hydroxylated α-cristobalite SiO2(101) (single silanols, 4.9 OH/nm²), band of the Ru-C stretch of CH bonded to two C and Ru (2 modes per cell) at the reacting site before the step O-Ru(EtCp)* + N2H4 → O-Ru(NHNH2)* + EtCpH (earlier: Ru(EtCp)(dmpd) binds at O-H and loses dmpd as Hdmpd; dmpd = 2,4-dimethylpentadienyl), 1.6 nm² cell by r²SCAN+rVV10 (remark: such values missed their lab check in r2SCAN+rVV10; less sure, as it couples to atoms that were held) => lowest harmonic frequency in the band 431 cm-1, ω_harm (highest mode of the band) 465 cm-1, harmonic infrared absorption frequency for surface-normal polarisation 431 cm-1, ω_harm (E ∥ surface) 464 cm-1